First-principles data

LiFe(AsO4)Cl [P21/m] by r2SCAN+U → volume 14 Å³/atom